Calculated properties

r2SCAN-D4/SMD//B3LYP-D4 gives the breaking of the Si-O bond in a cluster model of SiO$_{2}$, Si(OSiH$_{3}$)$_{2}$F-OSiH$_{3}$, on reaction with H$_{2}$SO$_{4}$ in the aqueous phase (3 further explicit waters, etchant at 1 mol/L, its parts already together, associative path) (remark: this method missed its lab check) a Gibbs energy of the third transition state relative to the separated reactants (Si-O breaks, 25 °C) of 74.7 kJ/mol.

DLPNO-CCSD(T)/CBS//B3LYP-D4 plus ωB97M-V/SMD solvation predicts that the aqueous oxidation of the Ge-Si bond of GeH2F-SiH3 (a cluster model of SiGe) by HO2⁻ (3 further explicit waters, etchant at 1 mol/L, multistep oxidation) (remark: this method missed its lab check; no saddle was found, so a constrained structure stands in for it) has a Gibbs energy of the third transition state relative to the separated reactants (Ge-Si breaks, 25 °C) of -2.7 kJ/mol.

DLPNO-CCSD(T)/CBS//B3LYP-D4 plus ωB97M-V/SMD solvation gives Si–O bond cleavage in Si(OSiH$_{3}$)(OH)$_{2}$-OH (SiO$_{2}$ cluster model) by two HF molecules in aqueous solution (3 further explicit waters, etchant at 1 mol/L, its parts already together, associative path) (remark: this method missed its lab check) a Gibbs energy of the third transition state relative to the separated reactants (Si-O breaks and H transfer, 25 °C) of 32.1 kJ/mol and a Gibbs energy of the product complex relative to the separated reactants (25 °C) of -2.9 kJ/mol.

r2SCAN-D4/SMD//B3LYP-D4 gives the aqueous oxidation of the In-P bond of In(OH)2(H2O)-PH2 (a cluster model of InP) by HO2⁻ (3 further explicit waters, etchant at 1 mol/L, multistep oxidation) (remark: this method missed its lab check; includes the metal's uptake of water; the metal may hold too few waters) a Gibbs energy of the third transition state relative to the separated reactants (In-P breaks and H transfer, 25 °C) of -326.1 kJ/mol.

ωB97M-V/SMD//B3LYP-D4 gives Si(NH$_{2}$)$_{2}$NH(SiH$_{2}$NH)$_{3}$ ring (cluster model of silicon nitride) + F⁻ in water, cleavage of the Si-N bond of Si(NH$_{2}$)$_{2}$-NH (3 further explicit waters, etchant at 1 mol/L, associative path) (remark: this method missed its lab check) a Gibbs energy of the third transition state relative to the separated reactants (Si-N breaks, 25 °C) of 83.5 kJ/mol and a Gibbs energy of the product complex relative to the separated reactants (25 °C) of 6.1 kJ/mol.

ωB97M-V/SMD//B3LYP-D4 gives the aqueous cleavage of the Si-O bond of Si(OSiH3)F2-OSiH3 (a cluster model of SiO2) by HF2⁻ (2 further explicit waters, etchant at 1 mol/L, associative path) (remark: this method missed its lab check; in ωB97M-V/SMD it lies below a neighboring minimum, so is no barrier from that side) a Gibbs energy of the third transition state relative to the separated reactants (H transfer, 25 °C) of 14.1 kJ/mol.